First-principles data

| Formula | Symmetry | Case | Theory | Remark | Result | measured |
|---|---|---|---|---|---|---|
| ordered Sc0.6Ga0.4N | C2/m, monoclinic | - | GGA-PBEsol | - | separation of the closest pair of atoms 2.066 Å | - |
| (11-20) AuAsTe2 surface | P3m1, trigonal | 9.4 Å film | DFT-LDA | doubtful: it includes the strain energy of another functional's geometry | γ_surf 0.17 J/m² | - |
| (001) MnP-type PdSn surface | - | 6.3 Å film | GGA-PBE | - | N(E) within ~0.2 eV of EF 0.516 states/eV per atom | - |
| TlGaPAs | R3m | (11-20) surface, 6.2 Å film | GGA-PBEsol | - | E_vac − E_VBM 5.05 eV | - |
| (11-20) HfWC surface | P3m1, trigonal | 7.8 Å film | SevenNet-l3i5 (machine-learned potential) | - | γ_surf 2.92 J/m² | - |
| (100) bct elemental tin surface | I4/mmm, tetragonal | 9.9 Å film | GGA-PBEsol | - | γ_surf 0.53 J/m² | Sn (I41/amd): mean surface energy 0.673 J/m² (at melting point, in vacuum, zero creep) |
| trimagnesium diarsenide (Mg3As2) | Pn-3m, cubic | - | PW91 | - | formation energy per atom -0.50 eV atom⁻¹ | Mg3As2 (phase not stated): formation enthalpy -88.8 kcal/mol (298 K) |
| ScAlO3 perovskite | Pnma | (001) surface, 7.4 Å film | GGA-PBE | - | theoretical smallest valence-to-conduction band gap at the same k-point 3.733 eV | - |
| (10-10) Sc2InGaO6 surface | P-3m1, trigonal | 8.7 Å film | GGA-PBE | - | E_vac − E_CBM 3.70 eV | - |
| (110) cubic boron monoarsenide surface | - | 8.5 Å film | GGA-PBE | - | mean nearest-neighbour distance 2.047 Å; slab thickness between the outermost nuclei 7.172 Å; separation of the closest pair of atoms 2.014 Å | - |
| iron(III) oxychloride (FeOCl) | Pmmn, orthorhombic | two-dimensional crystal, 1 layer | rev-vdW-DF2 | not the ground state | energy of cleavage 0.23 J/m² | - |
| disilver oxide (Ag2O) | Cmme, orthorhombic | Ni replacing Ag (Ni_{Ag}) (site 1 of 2), under +1.6% of biaxial strain in the (110) plane, 1 in 16 | GGA-PBEsol | - | substitution energy 0.03 eV | - |